Simulation summary

tetragonal Fe₂PtNi (I4/mmm, #139), ruthenium-for-iron substitution, 1/16 substitution by GGA-PBEsol → energy of substitution 0.64 eV
monoclinic ordered W₀.₅Mo₀.₅STe (P2₁/m, #11), iodine-for-sulfur substitution (next to 3 W), 1/8 substitution by HSE06+D3(BJ) → energy of substitution 0.80 eV
SrLaCu2As2 (P-3m1), Sc substituting for Sr, 1 in 4 by HSE06 → energy of substitution 1.14 eV
chalcopyrite CuAlSe2 (I-42d), Br substituting for Se, 1 in 16 by SevenNet-0 (machine-learned potential) → energy of substitution 0.47 eV
monoclinic Co₅Pt₇ (Cm, #8), iridium-for-cobalt substitution (site 4 of 5), 1/15 substitution by HSE06 (remark: doubtful: it includes the strain energy of another functional's geometry) → energy of substitution 1.24 eV
kesterite-type Cu₂ZnGeTe₄, niobium-for-copper substitution (site 2 of 2), 1/8 substitution by SCAN+rVV10 (remark: doubtful: it includes the strain energy of another functional's geometry) → energy of substitution 1.46 eV
monoclinic ordered MoVS₂.₅Se₁.₅ (Pm, #6), niobium-for-vanadium substitution (next to 1 S and 5 Se), 1/4 substitution by PET-OMat-S (machine-learned potential) (remark: doubtful: it includes the strain energy of another functional's geometry) → energy of substitution -0.18 eV
TiW2Mn (F-43m), Cr substituting for Mn, 1 in 8 by r2SCAN+rVV10 → energy of substitution 0.21 eV
hexagonal LuCo₃B₂ (P6/mmm, #191), scandium-for-lutetium substitution, 1/6 substitution by GGA-PBEsol → energy of substitution -0.12 eV
tetragonal Ba₂AuGa₃Al₄ (P4̄m2, #115), lanthanum-for-barium substitution, 1/8 substitution by r²SCAN → energy of substitution -0.67 eV
monoclinic ordered In₂S₁.₅Se₁.₅ (C2, #5), arsenic-for-selenium substitution (site 2 of 2), 1/9 substitution by vdW-DF-cx (remark: doubtful: it includes the strain energy of another functional's geometry) → energy of substitution 1.76 eV
orthorhombic silver copper sulfide (Cmcm, #63), selenium-for-sulfur substitution, 1/8 substitution by LDA (remark: doubtful: it includes the strain energy of another functional's geometry) → energy of substitution 0.46 eV
Ag2ZnSnTe4 (I-42m), Cu substituting for Zn, 1 in 4 by HSE06 (remark: doubtful: it includes the strain energy of another functional's geometry) → energy of substitution 1.08 eV
trigonal tantalum disilicide (P3₁12, #151), tin-for-tantalum substitution, 1/9 substitution by GGA-PBEsol → energy of substitution 5.06 eV
Nb4MoSi3 (C2/c), Cr substituting for Mo, 1 in 4 by HSE06 (remark: doubtful: it includes the strain energy of another functional's geometry) → energy of substitution 1.29 eV
orthorhombic Sc₂RhGa₈ (Cmmm, #65), yttrium-for-scandium substitution, 1/6 substitution by LDA (remark: doubtful: it includes the strain energy of another functional's geometry) → energy of substitution -0.05 eV